{"compound": "crystalline Pb(C4H10NS)2 in which C4H10NS corresponds to SMILES CN(C)CC[S-]", "system": "crystal of discrete molecules, P212121, 4 f.u. per primitive cell", "method": "rev-vdW-DF2", "mass density [g/cc]": 2.170, "minimum cell length [Å]": 10.405, "intermediate lattice parameter [Å]": 10.668, "largest of the lattice parameters a, b and c [Å]": 11.460, "lowest optical phonon frequency at q = 0 [cm^-1]": 22}
{"compound": "the aqueous cleavage of the Si-Si bond of Si(OH)F-Si on an edge of a ten-atom cage cut from silicon and capped with H, as on a (100) face (a cluster model of silicon) by water (helped by H3PO4)", "system": "3 further explicit waters, etchant at 1 mol/L, associative path", "method": "PBE0-D3(BJ)/SMD//B3LYP-D4", "remark": "this method missed its lab check", "G(reactant complex) − G(separated reactants) at 25 °C [kJ mol⁻¹]": 2.3, "ΔG(INT1, adduct) at 25 °C relative to separated reactants [kJ mol⁻¹]": 78.8, "Gibbs free energy of TS2 (Si–Si bond cleavage) relative to the separated reactants at 25 °C [kJ mol⁻¹]": 85.4, "ΔG(IM2) relative to isolated reactants (bond cleaved, new group on central atom, T = 25 °C) [kJ mol⁻¹]": 62.4, "ΔG(separated reactants → H-transfer TS3) at 25 °C [kJ mol⁻¹]": 69.5, "G_rel of the product complex (25 °C, reference: infinitely separated reactants) [kJ mol⁻¹]": -53.3}
{"compound": "substitutional W impurity at a lattice site 2.3 Å beneath the (10-11) surface of Ru", "method": "RPBE on rescaled rev-vdW-DF2 geometries", "remark": "the same calculation in rev-vdW-DF2 missed its lab check on pure metals", "E_f(W_Ru) with respect to solid W and Ru [eV]": -0.52, "E_segr from a like site at 4.4 Å depth to this site (negative if exothermic) [eV]": -0.27}
{"compound": "the reaction SiHCl3* → SiHCl2* + Cl* on Si-terminated MnP-type RhSi(011) (axes b < a < c) precovered with 20.2 Rh per nm²", "system": "1.58 nm² cell", "method": "r2SCAN+rVV10//rev-vdW-DF2", "remark": "the same calculation in rev-vdW-DF2 missed its lab check on clean surfaces' barriers; an adsorbed state may be short-lived; it may split as it lands; the saddle is mainly another motion than the bond's breaking", "forward activation barrier from the adsorbed reactant [eV]": 0.13}
{"compound": "a-InGaZnO (In:Ga:Zn = 1:3:6)", "system": "Ga atom (bonded to 4 O; 3.49 Å from the defect) at interstitial H (charge +1; as a hydroxyl; nearest metals Zn at 2.3 Å, Zn at 2.4 Å, Zn at 2.5 Å, Ga at 2.8 Å and Zn at 2.8 Å)", "method": "r2SCAN", "remark": "not checked against measurements; a learned potential made the glass; without the cell's charged background, about 0.2 eV higher per unit of positive charge; with the core hole its sign may differ", "initial-state chemical shift of the Ga 1s binding energy from its mean in the defect-free film [eV]": 0.11, "initial-state Ga 1s core-level binding energy shift relative to the same atom in the defect-free structure [eV]": 0.03}
{"compound": "RhCl(PF3)2* dissociation to Rh(PF3)2* + Cl* on CO/Rh(111) with 7.6 CO species/nm²", "system": "simulation cell of 1.57 nm² in the surface plane", "method": "rev-vdW-DF2", "remark": "this method missed its lab check on clean surfaces' barriers", "forward activation barrier from the adsorbed reactant [eV]": 0.21, "ETS − E(gas-phase reactant) [eV]": -2.35, "transition-state energy relative to that on the clean surface, both referenced to the gas phase [eV]": 0.90}
{"compound": "amorphous WSi2 with one added B atom", "system": "inserted into the largest voids, then relaxed, average over sites", "method": "PBEsol on r2SCAN geometries", "remark": "not checked against measurements; a learned potential made the glass", "insertion energy relative to bulk B [eV]": 0.32}
{"compound": "amorphous Ga-Zn mixed oxide with a molar Ga-to-Zn ratio of 1:1", "system": "Zn atom (with a share of the trapped electrons; neighbours O at 1.94, 2.01 and 2.16 Å; nearest metal Ga at 2.53 Å; 1.73 Å from the defect) at an O vacancy with one H 2.5 Å away (charge -1; as H on metal; the missing O was bonded to 1 Ga and 2 Zn; the metals nearest to the vacant site are Ga at 1.6 Å, Zn at 1.7 Å, Zn at 2.2 Å, Ga at 2.9 Å and Ga at 3.3 Å)", "method": "LAK ΔSCF on r2SCAN geometries", "remark": "not checked against measurements; a learned potential made the glass; metals trap two of the electrons; without the cell's charged background, about 0.2 eV higher per unit of positive charge", "zinc 2p core-level binding energy minus its mean value in the film without defects [eV]": -0.23}
{"compound": "S diffusion along the coincidence interface of Cu(111) with N-terminated wurtzite AlN(000-1)", "system": "coincidence-site match of 13:9 surface cells, θ = 13.9°, AlN strain -2.2%, -2.2%", "method": "RPBE", "remark": "the same calculation in r2SCAN missed its lab check; an idealized interface; the cell's two interfaces act on each other across the thin layer", "segregation energy referenced to the solute's lowest-energy site in bulk Cu (negative values favor segregation) [eV]": -0.73}
{"compound": "SiO2(101) (α-cristobalite, 4.9 single silanols/nm²)", "system": "gain peak (mostly the symmetric C-H stretch of CH2 bonded to C and O) in the infrared difference spectrum (after less before, reacting groups only, field normal to the surface, 20 cm-1 line width) of the step O-H* + Hf(OEt)4 → O-Hf(OEt)3* + EtOH, lateral cell size 1.6 nm²", "method": "r2SCAN+rVV10", "remark": "not checked against measurements; the product may have lower forms", "increase in infrared intensity per cell (equivalent single line of the same height) [km/mol]": 99}
{"compound": "zinc blende SiGe", "space_group": "F-43m, #216", "system": "Si-site Ir (Ir_Si), an ordered alloy, charge 0, spin 1/2, about C3v symmetry, nucleus: Ir with 4 Ge at 2.38 to 2.39 Å, part of the defect and with the most spin", "method": "DD-PBE0 on HSE06 geometries", "remark": "transition-metal guests' couplings missed their lab check; much of the isotropic part may be the PAW potential's error; the PAW potential made test molecules' isotropic parts too large; the orbital term is left out, and may be large; the isotropic part lacks core polarization", "A_iso(¹⁹³Ir) [MHz]": -6.66}
{"compound": "CN on the mixed nickel/silicon-terminated NiSi (111) surface", "method": "rev-vdW-DF2", "shortest C–Ni bond length between adsorbate and surface [Å]": 1.88, "shortest N–Si bond length between adsorbate and surface [Å]": 1.84, "C–N bond distance in the adsorbate [Å]": 1.32}